We ran PBE+D3 on As₂GaIn₄P₃ (R3m, No. 160) and found that its min. optical phonon freq. at Γ (imag. as negative) is 32.39 cm-1.
We ran PBEsol on titanium aluminide (P6̄m2, No. 187) (biaxially strained by +2% in the (0001) plane) and found that its min. optical phonon freq. at Γ (imag. as negative) is 186.5 cm-1.
When AsGa₂In₂Sb₃ (Pm, No. 6) is calculated with MACE-MPA-0 (machine-learned potential), the min. optical phonon freq. at Γ (imag. as negative) is 35.31 cm-1.
When ZrSn3S8 (R-3m) is calculated with PBE, the min. optical phonon freq. at Γ (imag. as negative) is -25.56 cm-1.
We ran PBEsol on LiNaO₆Ta₂ (Fm3̄m, No. 225) (external pressure of 2.5 GPa) and found that its min. optical phonon freq. at Γ (imag. as negative) is -200.4 cm-1.
When SSb₂Te₂ (R3m, No. 160) (external pressure of 6 GPa) is calculated with PBE+D3(BJ), the min. optical phonon freq. at Γ (imag. as negative) is 64.73 cm-1.
When N₅Sc₂Y₃ (R3̄m, No. 166) is calculated with PET-OMAD-S+D3(BJ) (machine-learned potential), the min. optical phonon freq. at Γ (imag. as negative) is 100.2 cm-1.
We ran rev-vdW-DF2 on MoSeTe (P6₃mc, No. 186) and found that its min. optical phonon freq. at Γ (imag. as negative) is 24.19 cm-1.
We ran PBEsol on La₂NiO₆Zn (R3̄, No. 148) (uniaxial strain ∥ [0001]: +3%, transverse dimensions constant) and found that its min. optical phonon freq. at Γ (imag. as negative) is -48.86 cm-1.
When InLa₂O₆Sc (P4/mmm, No. 123) is calculated with PET-OMat-S (machine-learned potential), the min. optical phonon freq. at Γ (imag. as negative) is -169.7 cm-1.
We ran r²SCAN on t-hafnia and found that its min. optical phonon freq. at Γ (imag. as negative) is 66.36 cm-1.
We ran PBEsol on Na₂SeSiZn₂ (P4mm, No. 99) and found that its min. optical phonon freq. at Γ (imag. as negative) is 37.61 cm-1.
We ran PET-MAD-S 1.6 (machine-learned potential) on AgCdMg₂ (Fm3̄m, No. 225) and found that its min. optical phonon freq. at Γ (imag. as negative) is 79.27 cm-1.
When Al₂Cu (P3̄m1, No. 164) (+4.5% biaxial strain parallel to (112̄0), zero out-of-plane strain) is calculated with PBEsol, the min. optical phonon freq. at Γ (imag. as negative) is 125.9 cm-1.
When silver selenide (I4/mmm, No. 139) is calculated with PBE+D3(BJ), the min. optical phonon freq. at Γ (imag. as negative) is 84.49 cm-1.
When MoS₂Se₂W (P3m1, No. 156) (biaxially strained by -1% in the (0001) plane) is calculated with GFN1-xTB (tight binding), the min. optical phonon freq. at Γ (imag. as negative) is 15.23 cm-1.
We ran PET-MAD-S 1.6 (machine-learned potential) on GeSiSn₂ (C222, No. 21) and found that its min. optical phonon freq. at Γ (imag. as negative) is 41.23 cm-1.
When magnesium metagermanate (R32, No. 155) is calculated with PBE, the min. optical phonon freq. at Γ (imag. as negative) is 201.5 cm-1, the mean clamped-ion dielectric constant is 3.867, the isotropically averaged refractive index n(λ → ∞) is 1.966 and the birefringence Δn (n_e − n_o) is 0.043. Measurements on MgGeO3 (phase not stated) find a refractive index of 1.741 (at 589 nm, least principal value).
When In2PAs (P-4m2) (+0.75% uniaxial strain along [001]) is calculated with PBEsol, the min. optical phonon freq. at Γ (imag. as negative) is 58.50 cm-1.
When MnCuF4 (Cmmm) is calculated with CHGNet 0.3.0 (machine-learned potential), the min. optical phonon freq. at Γ (imag. as negative) is -235.2 cm-1.
When GeMg₂Se₆Ti (R3, No. 146) is calculated with MACE-MPA-0 (machine-learned potential), the min. optical phonon freq. at Γ (imag. as negative) is 33.21 cm-1.
We ran PET-OMat-S (machine-learned potential) on AsMnPt (F4̄3m, No. 216) and found that its min. optical phonon freq. at Γ (imag. as negative) is 155.8 cm-1.
We ran EAM (force field) on CoPt2Ni (Cmmm) and found that its min. optical phonon freq. at Γ (imag. as negative) is 45.31 cm-1.
When antifluorite K2Se (Fm-3m) (-1.5% biaxial strain in the (001) plane) is calculated with PBEsol, the min. optical phonon freq. at Γ (imag. as negative) is 120.6 cm-1, the mean clamped-ion dielectric constant is 3.365, the isotropically averaged refractive index n(λ → ∞) is 1.835 and the birefringence Δn (n_e − n_o) is 0.001.